Computed values

Calculations on rock-salt CaS (Fm-3m) (+1.6% biaxial strain in the (111) plane) with HSE yield a calculated E$_{g}$^dir of 4.251 eV. As measured, unstrained CaS (Fm-3m) has a smallest direct gap of 5.3 eV.

With DFT-LDA, we obtain for Hg3PbF8 (Pm-3m) a compression modulus of 113 GPa.